Calculated properties

HSE06 predicts that the vacancy–As complex (V_C–As_Si) in 4H-carborundum (4H polytype, charge +2, spin 1/2, on the hexagonal site of C and the hexagonal site of Si, about C3v symmetry, nucleus: Si with 4 C at 1.87 to 1.93 Å, 5.33 Å from the atom with the most spin, mean of 6 alike) (remark: the isotropic part lacks core polarization) has a smallest-magnitude principal value of the ²⁹Si hyperfine tensor of -3.34 MHz, a ²⁹Si principal hyperfine coupling constant (intermediate in magnitude) of -3.40 MHz and a largest-magnitude principal value of the ²⁹Si hyperfine tensor of -4.08 MHz.

HSE06 predicts that the Si–Sn complex (Si_i–Sn_Si) in Si (elemental silicon) (charge +1, spin 1/2, about Cs symmetry, nucleus: Si with 6 Si at 2.43 to 2.77 Å and 1 Sn at 2.68 Å, part of the defect and with the most spin) (remark: this charge is never the stable one; the isotropic part lacks core polarization) has a smallest-magnitude principal value of the ²⁹Si hyperfine tensor of -45.2 MHz, a ²⁹Si principal hyperfine coupling constant (intermediate in magnitude) of -45.3 MHz and a largest-magnitude principal value of the ²⁹Si hyperfine tensor of -132 MHz.

HSE06 predicts that the P–B complex (P_Si–B_Si) in β-trisilicon tetranitride (charge +1, spin 1/2, about C1 symmetry, nucleus: Si with 4 N at 1.72 to 1.77 Å, 3.25 Å from the atom with the most spin) (remark: the isotropic part lacks core polarization) has a smallest-magnitude principal value of the ²⁹Si hyperfine tensor of 4.04 MHz, a ²⁹Si principal hyperfine coupling constant (intermediate in magnitude) of 5.37 MHz and a largest-magnitude principal value of the ²⁹Si hyperfine tensor of 5.51 MHz.

HSE06 predicts that the C–C complex (C_O–C_O) in alpha-quartz silicon dioxide [P3221, #154] (charge +1, spin 1/2, about C1 symmetry, nucleus: Si with 3 O at 1.60 to 1.61 Å and 1 C at 1.87 Å, 1.87 Å from the atom with the most spin) (remark: this charge is never the stable one; the isotropic part lacks core polarization) has a smallest-magnitude principal value of the ²⁹Si hyperfine tensor of -32.8 MHz, a ²⁹Si principal hyperfine coupling constant (intermediate in magnitude) of -33.5 MHz and a largest-magnitude principal value of the ²⁹Si hyperfine tensor of -48.6 MHz.

HSE06 gives Fe on Si's site in Si2N2O [Cmc21] (charge +1, spin 3/2, about C1 symmetry, nucleus: Si with 1 O at 1.61 Å and 3 N at 1.71 to 1.76 Å, 3.14 Å from the atom with the most spin) (remark: the ground state is unsure; the isotropic part lacks core polarization) a smallest-magnitude principal value of the ²⁹Si hyperfine tensor of -8.60 MHz, a ²⁹Si principal hyperfine coupling constant (intermediate in magnitude) of -8.81 MHz and a largest-magnitude principal value of the ²⁹Si hyperfine tensor of -11.0 MHz.